First-principles data

[r²SCAN] α-germanium, interstitial Ge (Ge_i), at the measured lattice, charge 0, atom: Ge with 5 Ge at 2.44 to 2.62 Å, bonded to the defect's own Ge: Ge Bader charge q (ground state) = -0.07 e, Ge Bader charge variation ΔQ with respect to the perfect lattice = -0.07 e